Simulation summary

Calculations on a surface Y atom (bonded to 5 O and F, and to O of the adsorbate; 1.2 Å below the adsorbate-free surface's top heavy atom) beside reacted MoO2Cl2 (split into ClMoO2 (on O and Y) and Cl (on Y)) on fluorinated bixbyite Y2O3(111) surface (3.1 bridging F/nm²) (at a coverage of 0.52/nm²) with PBEsol ΔSCF on r²SCAN+rVV10 geometries (remark: its lab check passed, but had no case like this; its calibration, in a metal, may not carry over; other products may be lower; less sure for a transition metal in a compound) yield an Y 3d5/2 binding energy (referenced to the vacuum level of the adsorbate-free surface, calibrated to one measured line) of 161.51 eV.